| crystal | case | theory | remark | result |
|---|---|---|---|---|
| outward B migration at the Al-terminated (110) surface of TiAl in its γ phase | indices of the four-atom cell, 1.5 B atoms/nm², from its most stable site up to 2.15 Å deep to that on the surface | BEEF-vdW + harmonic transition-state theory on rescaled rev-vdW-DF2 geometries and vibrations | not checked against measurements | log₁₀ rate constant (s⁻¹) at 200 °C -5.0; log₁₀ rate constant (s⁻¹) at 300 °C -1.8; log₁₀ rate constant (s⁻¹) at 400 °C 0.4 |
| the reaction Ni(CH3CH(CH2)NC(CH3)NCH(CH3)CH3)* → Ni* + CH3CH(CH2)NC(CH3)NCH(CH3)CH3* on Ni/Si-terminated NiSi(010) (axes b < a < c) | - | harmonic transition-state theory on r2SCAN+rVV10//rev-vdW-DF2 | the same calculation in rev-vdW-DF2 missed its lab check on barriers; the barrier may be too low, as DFT didn't follow the whole path | log10(k_1/s⁻¹), forward step, T = 200 °C -1.6; log10(k_1/s⁻¹), forward step, T = 300 °C 0.9; log10(k_1/s⁻¹), forward step, T = 400 °C 2.6; lg(k_rev/s⁻¹) at 300 °C, site-normalised, unit coverages 1.1 |
| GaMe3 adsorbed on α-quartz SiO2(0001) with 9.7 F per nm² | coverage 0.70 per nm², intact | r2SCAN+rVV10 | - | net Bader charge of the adsorbate 0.03 e; change in vacuum level on adsorption 0.05 eV |
| the aqueous oxidation of the Si-Si bond of SiH(OSiH3)2-SiH3 (a cluster model of silicon's native oxide) by ClO⁻ | 3 further explicit waters, etchant at 1 mol/L, multistep oxidation | r2SCAN-D4/SMD//B3LYP-D4 | this method missed its lab check; the change with temperature is unreliable; only the oxidant's O transfer was searched, and its Cl transfer may be much faster | log10 of the Eyring rate constant per bond (s⁻¹) at 80 °C and 1 M etchant 6.0 |